* β-Si3N4(0001) with 6.0 Si-H and 6.0 NH per nm², reaction Si-H* + Hf(NMe2)4 → Si-NMe2* + HfH(NMe2)3 (Hf(NMe2)4 = tetrakis(dimethylamido)hafnium), 1.50 nm² cell: r²SCAN+rVV10 newly formed Si-N bond length in the product 1.72 Å
* clean (110) facet of W, reaction AlEt3 → AlEt2* + Et* (AlEt3 = triethylaluminium) at a full inhibitor layer of butanethiol (bound by BuSH → C4H9S* + ½ H2; 6.1 per nm²), 1.48 nm² cell: r²SCAN+rVV10 (remark: not checked against measurements; from a constrained structure, not a true saddle) transition-state level, with the zero of energy at the separated reactants 4.11 eV, activation energy E_a referenced to the adsorbed state 4.63 eV, shift of the transition-state energy by the inhibitor, inhibited less uninhibited surface, each at its best site 6.83 eV
* TiN(111) ending in a complete oxygen layer at the would-be nitrogen sites, with every third O atom bonded to H, reaction O-H* + HfCl4 → O-HfCl3* + HCl at a full inhibitor layer of 3-hexyne (bound by hexyne + H* → C6H11*; 3.1 per nm²), 1.62 nm² cell, gas at 10 Pa: transition-state theory on r²SCAN+rVV10 (remark: not checked against measurements; from a constrained structure, not a true saddle; the separated products may be too high; the true top may be higher; with estimated vibrations) log10 of the net rate per site in s⁻¹ at 150 °C, ignoring competing reactions -13.9, log10 of the net rate per site in s⁻¹ at 250 °C, ignoring competing reactions -11.6, log10 of the net rate per site in s⁻¹ at 350 °C, ignoring competing reactions -10.0
* amorphous HfO2 with 6.7 OH/nm², reaction C6H6N* + H2O → aniline + OH* at a full inhibitor layer of aniline (bound by aniline + OH* → C6H6N* + H2O; 4.2 per nm²), 1.19 nm² cell, gas at 10 Pa: transition-state theory on ωB97M-V//r²SCAN+rVV10 (remark: r2SCAN+rVV10 missed its lab check on layers' densities and losses; one patch of a glass that a learned potential made) log10[k_des(product) (s⁻¹)] at 250 °C 13.0
* clean (111) facet of Cu, bis(cyclopentadienyl)dimethylhafnium adsorbed on a full inhibitor layer of pyridine (bound by pyridine → C5H4N* + ½ H2; 4.7 per nm²), less one molecule per cell,, 1.48 nm² cell, gas at 10 Pa: transition-state theory on optB88-vdW//r²SCAN+rVV10 (remark: not checked against measurements; with estimated vibrations) common logarithm of the fraction of sites occupied by the intact molecule at equilibrium at 250 °C, disregarding reactions -6.2
* amorphous SiO2 with 4.1 OH per nm², carrying the product of O-H* + Mo(MeCp)(CO)2(NO) → O-Mo(CO)2(NO)* + MeCpH, reaction Mo(CO)2(NO)* + H2 → Mo(CO)(NO)(H2)* + CO, 1.45 nm² cell, gas at 10 Pa: transition-state theory on rev-vdW-DF2//r²SCAN+rVV10 (remark: not checked against measurements; one patch of a glass that a learned potential made; the saddle may be that of another motion; the slab has a lower form) log10 of the net rate per site in s⁻¹ at 150 °C, ignoring competing reactions -14.1, log10 of the net rate per site in s⁻¹ at 250 °C, ignoring competing reactions -10.7, log10 of the net rate per site in s⁻¹ at 350 °C, ignoring competing reactions -8.5, log10 of the net rate per site in s⁻¹ at 450 °C, ignoring competing reactions -6.8
* amorphous Al2O3 with 7.2 OH/nm², reaction O-H* + HfCl4 → O-HfCl3* + HCl at a full inhibitor layer of bis(dimethylamino)dimethylsilane (bound by SiMe2(NMe2)2 + H* → SiC4H12N* + C2H7N; 1.8 per nm²), 1.11 nm² cell, gas at 10 Pa: transition-state theory on HSE06-D3(BJ)//r²SCAN+rVV10 (remark: not checked against measurements; a lower path may exist; from a constrained structure, not a true saddle; one patch of a glass that a learned potential made; the slab has a lower form; the top may be a constrained point on the way into the layer; with estimated vibrations) log10 of the rate constant from the adsorbed state in s⁻¹ at 250 °C 1.1
* clean (0001) facet of Ru, tricarbonyl(trimethylenemethane)ruthenium adsorbed on a full inhibitor layer of imidazole (bound by imidazole → C3H3N2* + ½ H2; 4.4 per nm²), 1.57 nm² cell: transition-state theory on r²SCAN+rVV10 (remark: not checked against measurements; with estimated vibrations) k_B T² d ln k_des/dT for molecular desorption at 250 °C 0.52 eV, log10 of the frequency factor for molecular desorption in s⁻¹ at 250 °C 17.6, log10 of the rate constant for non-dissociative desorption in s⁻¹ at 150 °C 11.3, log10 of the rate constant for non-dissociative desorption in s⁻¹ at 250 °C 12.5